Calculated properties

Ba3CaPu2O9 in P-3m1 by r²SCAN => Pu spin moment magnitude (with SOC) 2.56 μ_B